ZrRuN2 in R-3m | r2SCAN meta-GGA | atomic volume: 10.6 A^3/atom
ordered Ta0.25Nb0.75P in P1, C2-type ordering | PET-OMAD-S+D3(BJ) (machine-learned potential) | atomic volume: 15.0 A^3/atom